r2SCAN on HSE06 geometries run on ZrHfO₄ (Pc, monoclinic), Sc_Hf–Sc_Hf pair, polar orthorhombic phase, Hf and Zr in alternate (001) planes, charge -1, spin 1/2, about C1 symmetry, nucleus: Zr with 7 O at 2.04 to 2.25 Å, 2.25 Å from the atom with the most spin (remark: this charge is never the stable one) finished: e²qQ/h (⁹¹Zr) = -30.2 MHz, site spin magnetisation (Voronoi-cell integration) = -0.011 electrons
PBEsol on HSE06 geometries run on baddeleyite (ZrO₂), N_O–N_O pair, charge +1, spin 1/2, on the O site with 3 Zr at a mean 2.09 Å and the O site with 3 Zr at a mean 2.09 Å, about C1 symmetry, nucleus: Zr with 6 O at 2.04 to 2.30 Å and 1 N at 2.22 Å, 3.07 Å from the atom with the most spin finished: e²qQ/h (⁹¹Zr) = -25.2 MHz, site spin magnetisation (Voronoi-cell integration) = 0.047 electrons